Task: estimate the r2SCAN+rVV10 result for a homoepitaxial Hf adatom on Hf(0001) (remark: this method missed its lab check on metal adatoms; the slab's magnetism may be an artefact).
Answer: adatom adsorption energy, E_ads = E(slab+atom) − E(slab) − E(atom) -5.187 eV

Task: estimate the r2SCAN result for a defect of charge +2 consisting of holes self-trapped as a peroxide in amorphous InGaZnO₄ obtained by cooling at 270 kelvin per picosecond (VBM-site average, E_F = E_CBM, vs. defect-free film) (remark: a learned potential made the glass; not checked against measurements, and a related check on crystals missed).
Answer: formation energy at charge +2 3.15 eV

Task: estimate the r2SCAN + T-matrix result for carbon-site manganese in 3C-SiC (q = +1, 2S = 2, relaxed to a structure like Mn_i + adjacent vacancy) (remark: not checked against measurements; the defect's scattering is probably a little low; a weak resonance can come from the cell's size; leaves out scattering by the defect's spin or reorientation).
Answer: resonance frequency for phonon scattering 4.7 THz

Q: What does transition-state theory on HSE06-D3(BJ)//r2SCAN+rVV10 give for the etch step (*N)2(*NH)Si(OH) + HF(g) → (*N)2(*NH)SiF + H2O(g) (HF replacing OH) on β-Si3N4(0001) with 6.0 NH2 and 6.0 NH per nm² (1.50 nm² cell) (remark: r2SCAN+rVV10 missed its lab check on barriers)?
A: The log₁₀ of the barrier-crossing rate (s⁻¹ per free site) from the gas phase at 250 °C and 1 Torr is -8.8, the log₁₀ of the barrier-crossing rate (s⁻¹ per free site) from the gas phase at 600 °C and 1 Torr is -4.3, the decadic logarithm of the barrier-crossing rate constant in s⁻¹ from the adsorbed state at 25 °C is -18.1, the decadic logarithm of the barrier-crossing rate constant in s⁻¹ from the adsorbed state at 250 °C is -5.2 and the decadic logarithm of the barrier-crossing rate constant in s⁻¹ from the adsorbed state at 600 °C is 1.7.

Task: estimate the rev-vdW-DF2//r2SCAN+rVV10 result for the reaction [C6H6N]* + Ru(EtCp)2 → EtCp* + [C6H6N]Ru(EtCp)* (Ru(EtCp)2 = bis(ethylcyclopentadienyl)ruthenium) at a full inhibitor layer of aniline (bound by aniline + OH* → C6H6N* + H2O; 2.3 per nm²) on hydroxylated monoclinic ZrO₂(1̄11) with 4.5 bridging OH nm⁻² (1.33 nm² surface unit cell) (remark: not checked against measurements; from a constrained structure, not a true saddle).
Answer: transition-state energy referenced to the reactants at infinite separation 1.20 eV and activation barrier from the adsorbed state 2.06 eV

Q: What does B3LYP-D4/C-PCM give for the intermediate in the aqueous cleavage of the Si-O bond of Si(NH2)(OH)2-OSiH3 (a cluster model of silicon oxynitride) by water (3 further explicit waters, in pure water, associative path; at this point: adduct)?
A: The r(Si–O_leaving) is 1.728 Å.

Q: What does r2SCAN+rVV10 give for the reaction Br* + H* → HBr(g) (recombinative desorption) at an adatom and the nearest rest atom (Si-Br and Ge-H) on otherwise clean Si(111)-2×2 with adatoms (surface cell area 1.54 nm²) (remark: not checked against measurements)?
A: The ΔE_rxn (separated products) is 2.27 eV, the reaction energy ΔE before by-product desorption, products adsorbed is 1.87 eV and the desorption energy of the volatile product is 0.40 eV.

Task: estimate the r2SCAN with semicore states result for an O atom (bonded to 3 In and 1 Zn at 1.97 to 2.23 Å) in a-In–Ga–Zn–O with cation ratio In:Ga:Zn = 3:1:2 (quenched structure 4, no defects) (remark: such values missed their lab check; a learned potential made the glass).
Answer: electric quadrupole coupling constant C_Q of the O-17 nucleus 1.38 MHz

Task: estimate the r2SCAN result for C54 TiSi2(001) with one adsorbed Ru atom per cell (157 Å² surface cell, with a the shortest axis and c the longest) (remark: the bare face reconstructs in this cell).
Answer: average Si-Ru bonding distance, added atoms to substrate atoms 2.38 Å and average Ti-Ru bonding distance, added atoms to substrate atoms 2.81 Å

Task: estimate the LDA result for an antiparallel bilayer of ZrS2 on H-MoTe2 in AbA BaC stacking (sites lettered from the bottom, anions in capitals, strained to a common lattice) (remark: not checked against measurements; rough, as the gap is nearly or fully closed).
Answer: VBM relative to the vacuum level above -5.690 eV and conduction band edge with respect to the vacuum level above the slab -5.698 eV

Q: What does harmonic transition-state theory on rev-vdW-DF2 give for the reaction AlH(N(CH3)2)2* → Al(N(CH3)2)2* + H* on Al-terminated Al3Ta(110) (remark: this method missed its lab check on barriers; no saddle was found on the path)?
A: The log10 k_fwd (s⁻¹) at 200 °C is 5.9, the log10 k_fwd (s⁻¹) at 300 °C is 7.4, the log10 k_fwd (s⁻¹) at 400 °C is 8.4 and the log10 of the reactive sticking coefficient at 300 °C is 0.0.

Q: What does r2SCAN-D4//ωB97X-D3(BJ) give for the electron-induced heterolytic cleavage ReO₂F₃ → ReOF₃⁺ + O⁻ in the gas phase (remark: not checked against measurements)?
A: The thermodynamic energy threshold E_thr at 0 K is 14.12 eV.